Computed values

## Ru_W in free-standing monolayer 2H-WS2
HSE06 results
remark: such values missed their lab check
E(2+/1+) - E_VBM: -0.10 eV
E_CBM - E(2+/1+): 2.46 eV
(+2/+1) charge transition level relative to the vacuum level: -6.21 eV
E(1+/0) - E_VBM: 0.82 eV
E_CBM - E(1+/0): 1.54 eV
(+1/0) charge transition level relative to the vacuum level: -5.29 eV

## α-cristobalite SiO2(101) with 4.9 Q³ silanols/nm², Ta atom (in C6H21HfN3O4Ta; bonded to 4 O, and to 2 O of the surface) of the adsorbed product of the step Ta-O-H* + Hf(NMe2)4 → Ta-O-Hf(NMe2)3* + HNMe2 (earlier: TaCl5 binds at O-H and loses Cl as HCl, then H2O replaces the grafted group's Cl with OH, releasing HCl (four times)), adsorbed at an areal density of 0.61/nm²
r2SCAN on r2SCAN+rVV10 geometries results
remark: the product may have lower forms
ground-state Bader charge of Ta: 2.94 e

## clean Ru(0001) vs. amorphous SiO2 with 4.1 OH/nm², initial uptake of bis(ethylcyclopentadienyl)ruthenium after the inhibitor 1,3-dimethylimidazol-2-ylidene (100 Pa; a full layer wherever it stays), precursor partial pressure 10 Pa
transition-state theory on optB88-vdW//r2SCAN+rVV10 (no better than guessing on published processes) results
remark: r2SCAN+rVV10 missed its lab check on sticking probabilities; first steps on ideal surfaces, not a film's selectivity; one patch of a glass that a learned potential made; the limits are for a further step that takes 1 s or no time; the slab has a lower form; this approach missed its lab check on selectivity; uptake on Ru(0001) is rough; uptake on SiO2 is rough
lower limit of log10 of the uptake-rate ratio Ru(0001)/SiO2 at 150 °C: -30.2
maximum log10 ratio of uptake rates, Ru(0001) over SiO2, at 150 °C (upper bound): -12.6

## product complex of the gas-phase protolysis Rh(Me-amd)(CO)2 + CH3OH → Rh(CH3O)(CO)2 + HMe-amd, singlet; HMe-amd: N,N'-dimethylacetamidine, Me-amd: N,N'-dimethylacetamidinate
r2SCAN-D4//ωB97X-D3(BJ) results
remark: not checked against measurements
H_rel (298 K, separated reactants as zero): -52.2 kJ mol⁻¹

## gas-phase dissociation SiCl2(OtBu)⁺ → SiCl(OtBu) + Cl⁺
ωB97M-V//ωB97X-D3(BJ) results
remark: not checked against measurements
fragmentation energy at 0 K: 8.77 eV

## Si(111) covered by 1 ML H (one per top Si atom), etch step (*Si)SiF3 + HF(g) → *SiH + SiF4(g) (HF breaking the last Si-Si back bond; once the site has reacted with 2 HF), lateral cell area of 1.15 nm²
transition-state theory on HSE06-D3(BJ)//r2SCAN+rVV10 results
remark: r2SCAN+rVV10 missed its lab check on barriers
log10 of the rate per vacant site in s⁻¹ for barrier crossing from the gas phase, 1 Torr and 25 °C: -22.2
log10 of the rate per vacant site in s⁻¹ for barrier crossing from the gas phase, 1 Torr and 250 °C: -11.6
log10 of the rate per vacant site in s⁻¹ for barrier crossing from the gas phase, 1 Torr and 600 °C: -5.8
log10 of the first-order rate constant in s⁻¹ for reaction of the adsorbed reactant at 25 °C: -16.0
log10 of the first-order rate constant in s⁻¹ for reaction of the adsorbed reactant at 250 °C: -4.3

## reaction NiCl2* + SiCl3* → NiCl* + SiCl4* on Ni-terminated δ-Ni2Si(100) (axes b < a < c)
r2SCAN+rVV10//rev-vdW-DF2 results
remark: the same calculation in rev-vdW-DF2 missed its lab check; further bonds break past the saddle
activation energy relative to the separately adsorbed reactants: 1.39 eV

## isolated neutral O–Tc diatomic system, lowest-energy state found, separate α and β spatial orbitals
scalar-relativistic Hartree-Fock results
remark: unlike r2SCAN's
number of spin-up minus spin-down electrons with the atoms 1.4 Å apart: 5

## a-InGaZnO4 at a low density of 5.24 g/cm³, O atom (bonded to 2 In and 2 Zn; 3.48 Å from the defect) at an O vacancy holding one H (charge +1; as H on metal; the missing O was bonded to 1 In, 2 Ga and 1 Zn; nearest metals Ga at 2.0 Å, Ga at 2.0 Å, Zn at 2.1 Å, In at 2.4 Å and Zn at 3.7 Å)
r2SCAN results
remark: not checked against measurements; a learned potential made the glass; the structure isn't a minimum in HSE06; without the cell's charged background, about 0.2 eV higher per unit of positive charge; with the core hole its sign may differ
initial-state O 1s core-level shift (CLS) from the mean O binding energy in the defect-free film: 0.28 eV
initial-state contribution to the O 1s binding energy shift, referenced to the same atom with no defect present: 0.17 eV

## an isolated pair of neutral Hg and Bi atoms, lowest electronic state found, relative to the separate atoms
scalar-relativistic Hartree-Fock results
remark: not checked against measurements
interaction energy ΔE_int at 1 Å: 436.3 eV
interaction energy ΔE_int at 1.1 Å: 282.3 eV

## a free-standing (111) film of 4 cation layers cut from cubic P-43m ZrO2, bare, held to its symmetry
HSE06 on r2SCAN+rVV10 geometries results
remark: not checked against measurements; keeps its phase only while its symmetry is held; the k-mesh can miss a band edge
EA (bulk band edge, higher-vacuum-level surface): 2.55 eV
electron affinity from the bulk CBM at the surface with the lower vacuum level: 2.49 eV

## gas-phase VO2Br fragmenting into VO2 and atomic bromine
B2GP-PLYP-D3(BJ)//ωB97X-D3(BJ) results
remark: not checked against measurements
BDE(0 K): 4.24 eV